Computed values

[r²SCAN+rVV10] NbI3 (space group C2/c): largest spin moment within a sphere = 1.14 μB
[r²SCAN] orthorhombic InMnZr2 (space group Pmma, #51): largest spin moment within a sphere = 3.65 μB